Calculations on a (010) slab of CaMgSi (calcium magnesium silicide) in Pnma (d_slab = 6.6 Å) with DFT-PBEsol yield a surface energy γ of 1.1 J m-2.
With PBE+D3(BJ), we obtain for a (110) slab of InP (indium phosphide) (d_slab = 10.5 Å) a surface energy γ of 0.8 J m-2. Experimentally, the (110) surface of InP (F-43m) has a surface energy of 0.86 J/m² (single crystal, (110) face, indentation bend fracture).